DFT results

Crystal	Symmetry	Theory	E<sub>VBM</sub> − E<sub>VBM</sub>(opposite spin) [eV]	Onset of opposite-spin states above the bottom of the conduction band [eV]
Tl<sub>3</sub>MnCl<sub>7</sub>	#127	r2SCAN+U+rVV10	0.03	1.73
GaAm<sub>3</sub>O<sub>6</sub>	#36	DFT-r2SCAN	2.83	1.27
V<sub>2</sub>O<sub>2</sub>(AsO<sub>4</sub>)	#19	r2SCAN+U	2.07	1.20
Ca2CrF8	P-1	r2SCAN+U	0.76	1.49
K<sub>4</sub>CrO<sub>4</sub>	#2	r2SCAN+U	2.08	0.05
Sr3CoRhO6	C2/c	r2SCAN+U	0.01	2.36
K<sub>2</sub>BaPuF<sub>8</sub>	#119	r2SCAN+U	1.25	1.00
C<sub>28</sub>H<sub>32</sub>Cl<sub>2</sub>MnN<sub>8</sub>O<sub>2</sub>	#2	r2SCAN+rVV10	1.81	0.02